Computed values

compound & case & method & remark & result \\
\hline
bare Mo(110) & O atom (in C11H10Co2O5; bonded to C, and to Mo of the surface; one of 2 alike) of the adsorbed product of the step CCTBA → CO* + C11H10Co2O5* (CCTBA dissociates at its Co-C bond), coverage 0.89 per nm² & PBEsol ΔSCF on r2SCAN+rVV10 geometries & its lab check passed, but had no case like this; the product may have lower forms & core-level O 1s binding energy (from the Fermi level, calibrated to one measured line) 531.05 eV \\
am-SiO$_2$ with a surface OH concentration of 4.1 per nm² & surface O atom (bonded to Si, and to Si of the adsorbate; 0.4 Å below the adsorbate-free surface's top heavy atom) beside the adsorbed product of the step O-SiH2(NEt2)* → O-SiH2(NHEt)* + CH2=CH2 (earlier: SiH2(NEt2)2 binds at O-H and loses NEt2 as HNEt2), adsorbate coverage of 0.69 per nm² & PBEsol ΔSCF on r2SCAN+rVV10 geometries & its lab check passed, but had no case like this; one small patch, and a learned potential made the glass; the surface is metastable, as it has a lower form; the product may have lower forms & core-level O 1s binding energy (from the vacuum level of the adsorbate-free surface, calibrated to one measured line) 538.11 eV; core-level O 1s binding-energy shift (relative to the substrate's own line) -0.05 eV \\
hydroxylated m-HfO$_2$($\bar{1}$11) slab with 2.3 singly coordinated and 2.3 bridge-bonded OH groups per nm² of surface & surface O atom (bonded to Hf, and to Sn of the adsorbate; level with the adsorbate-free surface's top heavy atom) beside the adsorbed product of the step O-H* + O-Sn(NMe2)3* → (O)2Sn(NMe2)2* + HNMe2 (earlier: Sn(NMe2)4 binds at O-H and loses NMe2 as HNMe2), adsorbate coverage of 0.76 per nm² & HSE06 ΔSCF on r2SCAN+rVV10 geometries & its lab check passed, but had no case like this; the product may have lower forms & core-level O 1s binding energy (from the vacuum level of the adsorbate-free surface, calibrated to one measured line) 534.78 eV; core-level O 1s binding-energy shift (relative to the substrate's own line) -0.41 eV \\
clean (111) facet of bixbyite-structured In$_2$O$_3$ & surface O atom (bonded to H and 3 In; 0.1 Å above the adsorbate-free surface's top heavy atom) beside reacted H2O2 (split into HO2 (on In) and H (on O)), adsorbate coverage of 0.56 per nm² & HSE06 ΔSCF on r2SCAN+rVV10 geometries & other products may be lower & core-level O 1s binding energy (from the vacuum level of the adsorbate-free surface, calibrated to one measured line) 537.10 eV; core-level O 1s binding-energy shift (relative to the substrate's own line) 2.20 eV \\
hydroxylated monoclinic ZrO2(-111), with 4.5 bridging OH per nm² & O atom (in C12H10Co2O6; bonded to C, and to Zr of the surface) of reacted dicobalt hexacarbonyl tert-butylacetylene (rearranged), coverage 0.75 per nm² & HSE06 ΔSCF on r2SCAN+rVV10 geometries & its lab check passed, but had no case like this; other products may be lower & core-level O 1s binding energy (from the vacuum level of the adsorbate-free surface, calibrated to one measured line) 536.13 eV; core-level O 1s binding-energy shift (relative to the substrate's own line) 1.50 eV \\
hydroxylated α-Al2O3(1-102), with 4.1 terminal OH and 4.1 bridging OH per nm² & surface O atom (bonded to 2 Al, and to C of the adsorbate; 1.3 Å below the adsorbate-free surface's top heavy atom) beside intact adsorbed acetic acid, coverage 0.82 per nm² & r2SCAN ΔSCF on r2SCAN+rVV10 geometries & a bond of the surface opens & core-level O 1s binding energy (from the vacuum level of the adsorbate-free surface, calibrated to one measured line) 536.74 eV; core-level O 1s binding-energy shift (relative to the substrate's own line) 0.92 eV; initial-state part of the O 1s shift (relative to the substrate's own line) 0.80 eV; final-state (screening) part of the O 1s shift (relative to the substrate's own line) 0.12 eV \\
ZnO(10$\bar{1}$0) (wurtzite), hydroxylated, with 3.0 terminal OH/nm², 3.0 bridging OH/nm² and 3.0 H$_2$O/nm² & surface O atom (bonded to Zn, and to Si of the adsorbate; accepting 2 H bonds from O; 0.1 Å above the adsorbate-free surface's top heavy atom) beside the adsorbed product of the step O-H* + SiH2Cl2 → O-SiH2Cl* + HCl, adsorbate coverage of 0.75 per nm² & r2SCAN ΔSCF on r2SCAN+rVV10 geometries & its lab check passed, but had no case like this; the product may have lower forms & core-level O 1s binding energy (from the vacuum level of the adsorbate-free surface, calibrated to one measured line) 535.73 eV; core-level O 1s binding-energy shift (relative to the substrate's own line) 0.78 eV; initial-state part of the O 1s shift (relative to the substrate's own line) -0.18 eV; final-state (screening) part of the O 1s shift (relative to the substrate's own line) 0.96 eV \\
clean (111) facet of bixbyite-structured Y$_2$O$_3$ & surface O atom (bonded to 3 Y, and to Hf of the adsorbate; 0.3 Å below the adsorbate-free surface's top heavy atom; one of 3 alike) beside reacted HfCl4 (split into Cl3Hf (on O and Y) and Cl (on Y)), adsorbate coverage of 0.52 per nm² & r2SCAN ΔSCF on r2SCAN+rVV10 geometries & its lab check passed, but had no case like this; other products may be lower & core-level O 1s binding energy (from the vacuum level of the adsorbate-free surface, calibrated to one measured line) 534.36 eV; core-level O 1s binding-energy shift (relative to the substrate's own line) 0.55 eV; initial-state part of the O 1s shift (relative to the substrate's own line) 0.42 eV; final-state (screening) part of the O 1s shift (relative to the substrate's own line) 0.13 eV \\
bare β-Ga2O3(010) & O atom (in C4H10AlO; bonded to C and Al, and to Ga of the surface) of reacted AlMe2(OiPr) (split into C4H10AlO (on Ga and O) and CH3 (on Ga)), coverage 0.73 per nm² & PBEsol ΔSCF on r2SCAN+rVV10 geometries & its lab check passed, but had no case like this; the surface is metastable, as it has a lower form; other products may be lower & core-level O 1s binding energy (from the vacuum level of the adsorbate-free surface, calibrated to one measured line) 537.46 eV; core-level O 1s binding-energy shift (relative to the substrate's own line) 1.04 eV \\
clean (100) facet of the cubic polymorph of TaN (distorted structure) & O atom (bonded to O, and to Ta of the surface; one of 2 alike) of intact adsorbed O3, adsorbate coverage of 0.65 per nm² & RPBE ΔSCF on r2SCAN+rVV10 geometries & its lab check passed, but had no case like this; the thin slab distorts; the surface is metastable, as it has a lower form; the slab is probably too thin, so it may be 0.4 eV off; at best metastable, as a reacted form is lower & core-level O 1s binding energy (from the Fermi level, calibrated to one measured line) 531.21 eV \\
(2×2)-O_hcp/Ru(0001) at θ_O = 0.25 & O atom (bonded to C; one of 3 alike) of intact adsorbed Cr(CO)6, adsorbate coverage of 0.99 per nm² & RPBE ΔSCF on r2SCAN+rVV10 geometries & its lab check passed, but had no case like this; at best metastable, as a reacted form is lower & core-level O 1s binding energy (from the Fermi level, calibrated to one measured line) 532.86 eV \\
amorphous Al$_2$O$_3$ sandwiched between Mo(110) electrodes with 6.2 additional O atoms/nm² & added O atom (bonded to 1 Al at 1.86 Å and 3 Mo at 2.08 to 2.19 Å; 1.1 Å outside the electrode's outer plane) at interstitial O (1.1 Å outside the electrode's outer plane) in a stack & r2SCAN ΔSCF & atoms' shifts narrowly missed their lab check; one small model of the interface; the stack has a lower, rebuilt form; the oxide's binding energies are probably too high & core-level O 1s binding energy (from the Fermi level, calibrated to one measured line) 530.68 eV \\
pristine cobalt (0001) substrate & O atom (in Cl3OW; bonded to W, and to Co of the surface) of reacted WOCl4 (split into Cl3OW (on Co) and Cl (on Co)), adsorbate coverage of 1.19 per nm² & PBEsol ΔSCF on r2SCAN+rVV10 geometries & its lab check passed, but had no case like this; other products may be lower & core-level O 1s binding energy (from the Fermi level, calibrated to one measured line) 530.49 eV \\
hydroxylated anatase TiO2(001), with 4.7 terminal OH per nm² & O atom (in ClHOTi; bonded to H and Ti; accepting an H bond from O, donating an H bond to O) of the adsorbed product of the step (O)2TiCl2* + H2O → (O)2TiCl(OH)* + HCl (earlier: TiCl4 binds at O-H and loses Cl as HCl, then the grafted group loses Cl as HCl to another O-H), coverage 0.78 per nm² & HSE06 ΔSCF on r2SCAN+rVV10 geometries & its lab check passed, but had no case like this; the real surface's full reconstruction is left out; the product may have lower forms & core-level O 1s binding energy (from the vacuum level of the adsorbate-free surface, calibrated to one measured line) 536.88 eV; core-level O 1s binding-energy shift (relative to the substrate's own line) 1.13 eV \\
bare β-Si3N4(0001) & O atom (bonded to H and C, and to Si of the surface; donating an H bond to O) of intact adsorbed hexafluoroacetylacetone (enol), coverage 0.67 per nm² & r2SCAN ΔSCF on r2SCAN+rVV10 geometries & its lab check passed, but had no case like this; the surface is metastable, as it has a lower form; at best metastable, as a reacted form is lower & core-level O 1s binding energy (from the vacuum level of the adsorbate-free surface, calibrated to one measured line) 540.05 eV \\
amorphous HfO2 between TiN(111) electrodes with 5.2 more O per nm² & O atom (bonded to 3 Hf at 2.03 to 2.11 Å; 3.6 Å into the amorphous HfO2 from the electrode's outer plane) in a stack & r2SCAN ΔSCF & atoms' shifts narrowly missed their lab check; one small model of the interface; the stack has a lower, rebuilt form; the oxide's binding energies are probably too high & core-level O 1s binding energy (from the Fermi level, calibrated to one measured line) 531.74 eV \\